DFT results

When an ordered monolayer of the carboxylic acid C7HF5O2 (R-COOH → RCOO* + H*, R = pentafluorophenyl, H* on a surface anion) on bare rutile TiO2(110) (2.61 molecules per nm², 1 per cell) is calculated with rev-vdW-DF2 (remark: not checked against measurements; sensitive to the slab's thickness), the reaction energy per molecule (from the uncoated surface and the gas, negative if favourable) is -2.06 eV and the reaction energy per area (from the uncoated surface and the gas, negative if favourable) is -5.4 eV/nm².

When an ordered monolayer of the sulfonic acid C12H26O3S (R-SO3H → RSO3* + H*, R = dodecyl, H* on a surface anion) on clean rutile SnO2(110) (Γ = 4.66 molecules nm⁻², 2/cell) is calculated with rev-vdW-DF2 (remark: not checked against measurements; sensitive to the slab's thickness; not every molecule is bonded to the surface), the reaction energy per molecule (from the uncoated surface and the gas, negative if favourable) is -3.00 eV and the reaction energy per area (from the uncoated surface and the gas, negative if favourable) is -14.0 eV/nm².

When an ordered monolayer of the carboxylic acid C9H18O2 (R-COOH → RCOO* + ½ H2, R = octyl) on pristine (110) facet of Cu (Γ = 4.46 molecules nm⁻², 2/cell) is calculated with BEEF-vdW on rev-vdW-DF2 geometries (remark: not checked against measurements; a thicker slab binds a little more weakly), the reaction energy per molecule (from the uncoated surface and the gas, negative if favourable) is -1.50 eV.

We ran rev-vdW-DF2 on an ordered monolayer of the phosphonic acid C11H25O4P (R-PO(OH)2 → RPO3H* + H*, R = 11-hydroxyundecyl, H* on a surface anion) on clean AlN(10-10) (Γ = 3.24 molecules nm⁻², 1/cell) (remark: not checked against measurements; protons moved, so the layer isn't quite the equation's product) and found that its reaction energy per molecule (from the uncoated surface and the gas, negative if favourable) is -7.35 eV and its reaction energy per area (from the uncoated surface and the gas, negative if favourable) is -23.8 eV/nm².

When an ordered monolayer of the carboxylic acid C7HF5O2 (R-COOH → RCOO* + ½ H2, R = pentafluorophenyl) on pristine (111) facet of Ag (Γ = 2.78 molecules nm⁻², 1/cell) is calculated with optB88-vdW on rev-vdW-DF2 geometries (remark: not checked against measurements), the reaction energy per molecule (from the uncoated surface and the gas, negative if favourable) is -0.89 eV.

We ran BEEF-vdW on rev-vdW-DF2 geometries on an ordered monolayer of the phosphonic acid C12H24F3O3P (R-PO(OH)2 → RPO3H* + ½ H2, R = 12,12,12-trifluorododecyl) on clean TiN(100) (Γ = 4.48 molecules nm⁻², 2/cell) (remark: not checked against measurements) and found that its reaction energy per molecule (from the uncoated surface and the gas, negative if favourable) is -3.37 eV and its work function of the uncoated surface is 3.14 eV.

When an ordered monolayer of the sulfonic acid C6H6O3S (R-SO3H → RSO3* + H*, R = phenyl, H* on a surface anion) on bare tetragonal SrTiO3(001), TiO2-ended (Γ = 3.3 molecules nm⁻², 1/cell) is calculated with optB88-vdW on rev-vdW-DF2 geometries (remark: not checked against measurements), the reaction energy per molecule (from the uncoated surface and the gas, negative if favourable) is -3.19 eV.

We ran optB88-vdW on rev-vdW-DF2 geometries on an ordered monolayer of the carboxylic acid C19H38O2 (R-COOH → RCOO* + ½ H2, R = octadecyl) on clean NiAl(110) (Γ = 4.33 molecules nm⁻², 1/cell) (remark: not checked against measurements) and found that its reaction energy per molecule (from the uncoated surface and the gas, negative if favourable) is -3.77 eV.